First-principles data

tetragonal (P42/nmc) HfO2 with Si on 6.25% of the cation sites (clamped to the polar phase's (001) plane at -3% biaxial strain, in its own lowest orientation, one quasi-random Hf30Si2O64 cell) was studied in r2SCAN+rVV10 (remark: the tetragonal cell is distorted, and is tetragonal only on average), where its mean Bader charge of Si equals 3.32 e, its mean Bader charge of Hf equals 2.73 e and its mean Bader charge of O equals -1.38 e.